First-principles data

Formula  Symmetry  Method  Remark  E_form [eV atom⁻¹]
Hf2Ni2BiSb  C2/m  r2SCAN  doubtful: it includes the strain energy of another functional's geometry  -0.4